First-principles data

Formula & Symmetry & Method & ρ_calc [g/cm³] & Energy above the lowest-energy combination of other phases [meV/atom] & E_coh per atom [eV per atom] & Density of states at the Fermi level [per eV per atom] \\
\hline
NaHg5 & Immm & r²SCAN & 11.28 & 7 & 0.71 & 0.30 \\